Calculated properties

HBr adsorbed on Si-terminated Mo3Si(110) precovered with 7.4 Br per nm², 1.35 nm² cell | rev-vdW-DF2 | internal Br-H bond length of the adsorbate: 1.45 Å